{"formula": "Sc₅GeSeS₄", "sg": "C2/m", "xc": "DFT (LDA)", "remark": "doubtful: it includes the strain energy of another functional's geometry", "energy of mixing from Sc5GeSe5 and Sc5GeS5 in the C2/m structure [meV/atom]": -0.862}